amorphous InGaZnO_x (In/Ga/Zn molar ratio 3/1/1), metal with a share of the trapped electrons at interstitial H (charge -1; with two electrons trapped on metals) | r2SCAN ΔSCF (remark: not checked against measurements; a learned potential made the glass; most sites may ionize in a larger cell; some sites aren't minima in HSE06; some sites include a lasting rearrangement of the glass; most sites are probably less stable than at charge +1) | scatter (1σ) of the core-level Zn 2p binding-energy shift (over 8 sites where that is Zn) 0.20 eV